First-principles data

Q: What does DFT-r2SCAN give for a (11-20)-oriented surface of Ba3CaRuO6 (space group R-3c, No. 167) (2 Ba termination above 2 O) (remark: The ionisation energy lies outside the usual range, so it may be wrong)?
A: The surface energy is 0.8 J/m^2.

Q: What does r2SCAN+U give for a (-111)-oriented surface of FeNbF6 (space group P-1, No. 2) (F termination above 2 F)?
A: The occupied surface-state level above the bulk VBM is 0.16 eV and the isotropic surface stress f (tensile positive) is 0.0 N/m.

Q: What does DFT-r2SCAN give for a silicon–nitrogen defect pair (Si_Hf–N_i) in baddeleyite-type hafnia (remark: the host may rearrange around Si_Hf–N_i(-3); N_i(-3) can rearrange into a lower defect; the host may rearrange around N_i(-3); N_i can rearrange into a lower defect)?
A: The binding energy of the complex for Si_Hf^0 + N_i^-3 -> (Si_Hf-N_i)^-3 (isolated defects minus complex) is 1.63 eV.

Q: What does r2SCAN with HSE06 band edges give for an oxygen-for-phosphorus substitution in Be2GeSiP4 (space group I-4, No. 82)?
A: The number of singly occupied orbitals in the +1 charge state is 0.00, the number of singly occupied orbitals in the 0 charge state is 1 and the number of singly occupied orbitals in the -1 charge state is 0.00.

Q: What does DFT-r2SCAN give for a neutral lanthanum-site vacancy in La2Au4Ga3Al (space group P-4m2, No. 115) (La-rich)?
A: The formation energy before relaxation is 4.33 eV.

Task: estimate the DFT-r2SCAN result for a (201)-oriented surface of melilite-type Pr2Be2GeO7 (2 O termination above O, from the bulk band edges) (remark: 4f levels left out).
Answer: valence band maximum below the vacuum level 6.3 eV

Q: What does r2SCAN+rVV10 with HSE06 band edges give for a tin-on-sulfur antisite in α-tin(II) sulfide (space group Pnma, No. 62) (remark: further charges may be stable)?
A: The ZPL for capture of a valence-band hole (initial charge state -1) is 0.66 eV, the lattice relaxation energy for hole capture by the -1 charge state is 0.22 eV, the mean phonon energy ħω for hole capture at q = -1 is 19 meV, the Huang–Rhys factor (lower bound) for hole capture in the -1 charge state is 11.5, the classical barrier ΔE_b for non-radiative hole capture in the -1 charge state is 0.22 eV and the PL peak position for radiative hole capture by the -1 charge state is 0.44 eV.

Q: What does DFT-HSE06 give for Al on Zr's site next to C on O's site in monoclinic ZrO2 (space group P21/c)?
A: The metastable (+4/+3) transition level above the valence band is 1.27 eV, the metastable (+4/+3) transition level below the conduction band is 3.94 eV, the metastable (+1/0) donor level above the valence band is 3.98 eV, the metastable donor ionization energy (+1/0) is 1.23 eV, the metastable acceptor ionization energy (0/−1) is 3.69 eV and the metastable (0/−1) acceptor level below the conduction band is 1.52 eV.

Task: estimate the PBE0 result for an aluminum–silicon defect pair (Al_Y–Si_Y) in cubic yttria.
Answer: (+2/+1) double donor level above the valence band 1.39 eV and (+1/−1) transition level above the valence band 5.16 eV

Q: What does DFT-r2SCAN give for a (101)-oriented surface of AgAsS (space group Pnma, No. 62) (S termination above Ag, from the bulk band edges)?
A: The electron affinity (EA) is 4.6 eV.

Task: estimate the DFT-r2SCAN result for a (110)-oriented surface of Sr6Mg2N (space group Fm-3m, No. 225) (2 Sr termination above Sr2Mg2N).
Answer: isotropic surface stress f (tensile positive) 0.1 N/m

Q: What does DFT-r2SCAN give for Al on Hf's site next to Al on Zr's site in HfZrO4 (space group Pc) (an ordered alloy) (remark: the host may rearrange around Al_Hf–Al_Zr(0))?
A: The metastable acceptor ionization energy (0/−1) is 0.91 eV.